{"formula": "SbInTe2", "sg": "R-3m", "xc": "DFT-PBEsol", "C44 [GPa]": 42.87, "Voigt-Reuss-Hill Poisson ratio ν_VRH": 0.264, "longitudinal sound speed in the polycrystalline material [km s⁻¹]": 3.270, "vt (polycrystal) [km s⁻¹]": 1.853, "Debye temperature from elastic wave velocities [K]": 195.7}